{"compound": "the reaction I2* → 2 I* on Al-terminated γ-TiAl(110)", "method": "r2SCAN+rVV10//rev-vdW-DF2", "remark": "not checked against measurements; the slab's lower magnetic state isn't used", "reaction energy (each species adsorbed separately) [eV]": -1.79}
{"compound": "SiH2N(CH3)2 dissociation into N(CH3)2 and SiH2 on the Si-terminated (011) surface of IrSi (lattice axes b < a < c)", "method": "RPBE//rev-vdW-DF2", "remark": "not checked against measurements", "reaction energy (each species adsorbed separately) [eV]": 0.22}
{"compound": "amorphous HfO2 with 6.7 OH per nm²", "system": "reaction O-H* + Hf(NMe2)4 → O-Hf(NMe2)3* + HNMe2 (Hf(NMe2)4 = tetrakis(dimethylamido)hafnium) at a full inhibitor layer of butanethiol (bound by BuSH + OH* → C4H9S* + H2O; 3.3 per nm²), 1.19 nm² cell", "method": "r2SCAN+rVV10", "remark": "not checked against measurements; one patch of a glass that a learned potential made", "reaction energy (from the separated reactants to the adsorbed products) [eV]": -0.82, "reaction energy (from the separated reactants to the separated products) [eV]": -1.07}
{"compound": "the reaction PO* → O* + P* on Mo(110)", "method": "optB88-vdW//rev-vdW-DF2", "remark": "not checked against measurements", "reaction energy (each species adsorbed separately) [eV]": -1.78}
{"compound": "hydroxylated monoclinic ZrO2(-111) with 4.5 bridging OH nm⁻²", "system": "reaction Mo(PhEt)2 → Mo(PhEt)* + PhEt (Mo(PhEt)2 = bis(ethylbenzene)molybdenum), 1.33 nm² supercell", "method": "HSE06-D3(BJ)//r2SCAN+rVV10", "remark": "not checked against measurements", "reaction energy (from the separated reactants to the separated products) [eV]": -0.37}
{"compound": "NH2 + O → NH + OH reaction with all species adsorbed on Cu(111)", "method": "optB88-vdW//rev-vdW-DF2", "remark": "not checked against measurements", "reaction energy (each species adsorbed separately) [eV]": -0.13}
{"compound": "reaction Ru(EtCp)(dmpd)* + H* → Ru(EtCp)* + Hdmpd* on Ru(0001)", "system": "Hdmpd: 2,4-dimethyl-1,3-pentadiene, dmpd: 2,4-dimethylpentadienyl", "method": "RPBE//rev-vdW-DF2", "remark": "this method puts whole depositions too far uphill; an adsorbed state has a lower form, perhaps behind a barrier", "reaction energy (each species adsorbed separately) [eV]": -1.68}
{"compound": "OSG network (SiCOH) of composition Si22C22O33H66 with as many CH3 groups as silicon atoms", "system": "reaction Si-O + HF → Si-F + H-O of one molecule with one Si-O bond, one site selected for low final-state energy, d(Si–O) = 1.63 Å, ∠Si–O–Si = 135°, attacked Si with 3 O and 1 C neighbors, leaving O with 2 Si", "method": "r2SCAN on r2SCAN+rVV10 geometries", "remark": "the same calculation in r2SCAN+rVV10 missed its lab check on reaction energies; the glass is a bond-switching model", "reaction energy (from the free gas and the empty glass, negative if favourable) [eV]": -0.72}
{"compound": "(100) silicon with a 2×1 dimer reconstruction and every dimer atom singly Cl-terminated", "system": "etch step (*Si)2(*SiCl)Si• + ClF3(g) → (*Si)2(*SiCl)SiF + ClF2(g) (the dangling bond taking F from ClF3), 1.18 nm² surface cell", "method": "rev-vdW-DF2//r2SCAN+rVV10", "remark": "not checked against measurements; other bonds change too", "reaction energy (from the separated reactants to the adsorbed products, before desorption) [eV]": -5.69}
{"compound": "the reaction H2* → 2 H* on Ir(111) precovered with 2.9 CH2CHCH2 per nm²", "system": "1.03 nm² cell", "method": "RPBE//rev-vdW-DF2", "remark": "not checked against measurements", "reaction energy (each species adsorbed separately) [eV]": -0.60}
{"compound": "bare β-Si3N4(0001)", "system": "reaction InMe3 → InMe2* + Me* (dissociative adsorption), 1.50 nm² supercell", "method": "RPBE//r2SCAN+rVV10", "remark": "not checked against measurements; other bonds change too", "reaction energy (from the separated reactants to the product) [eV]": -4.07}
{"compound": "surface reaction CH2CHOH_ads → CH2COH_ads + H_ads on single-crystal Ni(111)", "method": "RPBE//rev-vdW-DF2", "remark": "not checked against measurements", "reaction energy (each species adsorbed separately) [eV]": 0.00}
{"compound": "reaction CH2NH2* → CHNH2* + H* on Si-terminated ZrSi2(021) (axes c < a < b)", "method": "rev-vdW-DF2", "remark": "not checked against measurements", "reaction energy (each species adsorbed separately) [eV]": 0.25}
{"compound": "elementary step AlH(CH3)2Cl* → AlH(CH3)2* + Cl* at the Al/Ni-terminated (110) surface of NiAl", "method": "r2SCAN+rVV10//rev-vdW-DF2", "remark": "this method puts whole depositions too far uphill", "reaction energy (each species adsorbed separately) [eV]": -0.70}
{"compound": "amorphous TiO2 with 4.1 OH per nm²", "system": "reaction [C6H6N]* + MoO2Cl2 → Cl* + [C6H6N]MoO2Cl at a full inhibitor layer of aniline (bound by aniline + OH* → C6H6N* + H2O; 2.7 per nm²), 1.46 nm² cell", "method": "optB88-vdW//r2SCAN+rVV10", "remark": "not checked against measurements; one patch of a glass that a learned potential made", "reaction energy (from the separated reactants to the adsorbed products) [eV]": -1.18, "reaction energy (from the separated reactants to the separated products) [eV]": 0.00}
{"compound": "W(110) with 3.5 F per nm² on its terrace", "system": "etch step *WF + *F → WF2(g) (the W is an adatom, and takes F from the terrace), 1.13 nm² cell", "method": "RPBE//r2SCAN+rVV10", "remark": "not checked against measurements; its electronic state is in doubt", "reaction energy (to the separated products) [eV]": 5.14, "desorption energy of the gaseous product [eV]": 5.27, "desorption energy of the gaseous product (from its lowest adsorbed form found) [eV]": 5.43}
{"compound": "surface reaction Al(Me-amd)Cl2(ads) → Al(Me-amd)Cl(ads) + Cl(ads) on RhAl(110) with Al/Rh termination", "system": "Me-amd: N,N'-dimethylacetamidinate", "method": "RPBE//rev-vdW-DF2", "remark": "this method puts whole depositions too far uphill", "reaction energy (each species adsorbed separately) [eV]": -0.39}
{"compound": "GaN(10-10) clean surface", "system": "reaction Ga(CH3)3(g) → Ga(CH3)2* + CH3* (dissociative adsorption; Ga(CH3)2 goes to the N atom and CH3 to the Al atom) at two bonded surface atoms (bare Al and bare N), 1.32 nm² surface cell", "method": "r2SCAN+rVV10", "remark": "not checked against measurements", "reaction energy (from the separated reactants to the product) [eV]": -2.54}
{"compound": "elementary step cyclo[CH(SiCl2)CHCHCHCH]_ads → cyclo[CH(SiCl)CHCHCHCH]_ads + Cl_ads at the Si-terminated TaSi2(10-12) surface", "method": "rev-vdW-DF2", "remark": "not checked against measurements", "reaction energy (each species adsorbed separately) [eV]": -0.17}
{"compound": "clean GaN(10-10) surface with one substitutional scandium atom at the nearest like top-layer site not directly bonded to the reacting site", "system": "reaction NH3(g) → NH2* + H* (dissociative adsorption; NH2 goes to the Ga atom and H to the N atom) at two bonded surface atoms (bare Ga and bare N), 1.32 nm² surface cell", "method": "RPBE//r2SCAN+rVV10", "remark": "not checked against measurements", "reaction energy (from the separated reactants to the product) [eV]": -2.15}
{"compound": "bond cleavage in Ti(C6H6)2* to yield Ti(C6H6)* and C6H6* on the Si-terminated TiSi(210) slab (bulk cell with b < c < a)", "method": "rev-vdW-DF2", "remark": "this method puts whole depositions too far uphill", "reaction energy (each species adsorbed separately) [eV]": -0.76}
{"compound": "Si0.5Ge0.5(100)-(2×1), with one H on each dimer atom", "system": "etch step (*Si)2GeH2 + H(g) → (*Si)GeH3 + *Si• (H• breaking the Ge-Si back bond, from the Ge side; once the site has reacted with 1 H2), at a site where one Ge atom starts bonded to H at 1.53, H at 1.54, Si at 2.39, Si at 2.40 Å, 1.22 nm² cell", "method": "rev-vdW-DF2//r2SCAN+rVV10", "remark": "not checked against measurements; one random arrangement of the alloy", "reaction energy (from the separated reactants to the product) [eV]": -1.05}
{"compound": "the reaction SiH3N(C(CH3)(NCH3))(CH3)* → Me-amd* + SiH3* on Si-terminated MnP-type RhSi(011) (axes b < a < c)", "system": "Me-amd: N,N'-dimethylacetamidinate", "method": "RPBE//rev-vdW-DF2", "remark": "not checked against measurements", "reaction energy (each species adsorbed separately) [eV]": -1.32}
{"compound": "reaction Ni(tmeda)* → Ni* + tmeda* on Ni/Si-terminated NiSi(111)", "system": "tmeda: tetramethylethylenediamine", "method": "rev-vdW-DF2", "remark": "this method puts whole depositions too far uphill", "reaction energy (each species adsorbed separately) [eV]": 0.44}